Simulation summary

| Compound | Symmetry | Case | Method | Remark | Conduction-band effective mass [m₀] |
|---|---|---|---|---|---|
| In4TeSe2S | R3m | -2.25% biaxial strain in the (0001) plane, other dimensions held | PBE+D3(BJ) | - | 0.08 |
| W$_{2}$TeO$_{9}$ | Cmmm, no. 65 | - | PBEsol | doubtful | 0.24 |
| Cd10SSe9 | Cm | - | r²SCAN | - | 0.10 |
| Zn4SnSiO8 | I-4 | - | PBE | - | 0.27 |